formula & case & functional & remark & q(EF = E_VBM), 4H-SiC [e] & stable charge state for EF at the 4H-SiC conduction band minimum [e] \\
\hline
interstitial C near the interface of SiO2 on 4H-SiC(1-100) & 0.9 Å into the 4H-SiC from interface 1, bonded to 3 C at charge +2, bonded to 3 C + 1 Si at charge -2 & r2SCAN & one site in one model; shallow levels aren't counted; includes a wider rearrangement of the stack; the defect moves or rebonds away from this site & 2 & -1 \\